Simulation summary

We ran PBEsol on Lu2ScAgO6 (P-1) and found that its E_f is -2.8 eV/atom.

We ran rev-vdW-DF2 on WTaRe2Te8 (Imm2) and found that its E_f is 0.0 eV/atom.

When VGaO3 (R3c) is calculated with r2SCAN, the E_f is -2.3 eV/atom.

When C14H12F4I2N2 (P21/c) is calculated with PET-MAD-S 1.6+D3(BJ) (machine-learned potential), the E_f is -0.3 eV/atom.

We ran PBEsol on PtGe2SeTe2 (Imm2) and found that its E_f is 0.0 eV/atom.

When In3NSb2 (Cm) is calculated with PBEsol, the E_f is 0.2 eV/atom.

We ran optPBE-vdW on Co2PtNi8 (C2/m) (remark: doubtful: it includes the strain energy of another functional's geometry) and found that its E_f is 0.0 eV/atom.

When Nb2NiAl3 (P63/mmc) is calculated with WC (remark: doubtful: it includes the strain energy of another functional's geometry), the E_f is -0.5 eV/atom.

When ordered LaSc1.5Ga0.5N3 (Pm) is calculated with PET-OMAD-S (machine-learned potential), the E_f is -1.3 eV/atom.

We ran LDA on Sr4Te3 (R-3m) (remark: doubtful: it includes the strain energy of another functional's geometry) and found that its E_f is -1.4 eV/atom.

We ran r2SCAN on Ni4Sn3Sb (C2/c) and found that its E_f is -0.3 eV/atom.

When ordered Hf0.25Zr0.75Si2 (P-1) is calculated with r2SCAN+D3(BJ)-ATM (remark: doubtful: it includes the strain energy of another functional's geometry), the E_f is -0.7 eV/atom.